Task: estimate the r2SCAN + spin-orbit coupling result for electrons in KC3O5N4H (space group P-1) (remark: The electrons are so heavy that they may hop rather than move in bands, which the calculation assumes).
Answer: thermoelectric power at 600 K and a carrier density of 1e+18 cm⁻³ -783 μV K⁻¹, thermoelectric power at 600 K and a carrier density of 1e+19 cm⁻³ -584 μV K⁻¹, thermoelectric power at 600 K and a carrier density of 1e+20 cm⁻³ -386 μV K⁻¹ and thermoelectric power at 600 K and a carrier density of 1e+21 cm⁻³ -182 μV K⁻¹

Task: estimate the r2SCAN+rVV10 result for MnGaAlSe₄ (space group I4̄, #82).
Answer: percent expansion of the a axis for 1% volume expansion 0.37 and % change in c per 1% change in cell volume 0.25